Calculated properties

Task: estimate the rev-vdW-DF2//PBE0-D3(BJ) result for the gas-phase reaction Al(dmap)Cl2 → AlHCl2 + CH3N(CH3)CH2C(CH3)O (dmap: 1-dimethylamino-2-propoxide) (remark: the same calculation in ωB97M-V missed its lab check on main-group barriers; the saddle lies below the separated products).
Answer: activation enthalpy at 298 K (one step) 220.6 kJ/mol

Task: estimate the DD-RSH-CAM result for interstitial palladium in Si2ON2 [Cmc2_1, #36].
Answer: distance from the Pd atom to its nearest neighbour, N (charge +2) 2.25 Å, distance from the Pd atom to its nearest neighbour, O (charge +1) 2.32 Å, distance from the Pd atom to its nearest neighbour, N (charge 0) 2.50 Å, distance from the Pd atom to its nearest neighbour, Si (charge -2) 2.27 Å and distance from the Pd atom to its nearest neighbour, Si (charge -4) 2.42 Å

Q: What does rev-vdW-DF2//r2SCAN+rVV10 give for the removal of one surface atom as Al(g) on initially bare Al(110), after adsorbing 17.8 N per nm² (0.90 nm² cell) (remark: not checked against measurements; a rebuilt layer, which a real surface needn't reach; an upper bound)?
A: The removal energy (at the easiest site found, with any ligands taken from the surface) is 3.89 eV.

Q: What does PBE0-D3(BJ) give for the gas-phase reaction PH2(OtBu) → PH + tBuOH (remark: not checked against measurements)?
A: The reaction enthalpy at 298 K is 205.5 kJ/mol and the reaction entropy at 298 K and 1 bar is 156 J/(mol K).